{"formula": "KPbF3", "sg": "R3c, #161", "case": "element: F, temperature: 800, vacancies: 0", "xc": "PET-MAD, by classical dynamics", "log₁₀ of the fluorine tracer diffusion coefficient D* (or its upper limit) in the pristine crystal at 800 K, from MD with a universal interatomic potential [cm²/s]": -4.91, "base-10 logarithm of the fluorine ionic conductivity (or its upper limit) in the pristine crystal at 800 K from molecular dynamics with a universal interatomic potential [S/cm]": -0.08, "activation energy of fluorine self-diffusion in the pristine crystal from universal-potential molecular dynamics [eV]": 0.22}
{"formula": "polycrystalline Al containing 0.3% Y (grain size 200 nm, Σ5(310) boundaries)", "xc": "PBE saddle and defect formation energies", "activation energy for host-metal diffusion in the solute-covered grain boundary [eV]": 1.05}